At the r²SCAN+rVV10 level, Sm₂Te₅ [No. 63] shows an absorption cross section per unit volume of a small sphere in water from 400 to 700 nm of 21 μm²/μm³ and an absorption cross section per unit volume of a small sphere in water from 700 to 1350 nm of 3.5 μm²/μm³. According to r²SCAN, ScMg₃Pt₃ [No. 65] has an absorption cross section per unit volume of a small sphere in water from 400 to 700 nm of 24 μm²/μm³ and an absorption cross section per unit volume of a small sphere in water from 700 to 1350 nm of 4.6 μm²/μm³.